Computed values

According to LDA, the (10-10) surface of Cs2ZrF6 in P-3m1 (5.4 Å film) has a surface energy of 0.26 J/m². At the r2SCAN level, a (100) slab of boron thiophosphate in I-4, no. 82 (7.9 Å film) shows an ionization potential of 5.78 eV.